Calculated properties

cubic ThO2 / r2SCAN meta-GGA / bulk modulus K: 200 GPa [measured: bulk modulus 196 GPa (fluorite, 298 K)]
LaLu4N5 (R-3m) / r2SCAN meta-GGA / bulk modulus K: 170 GPa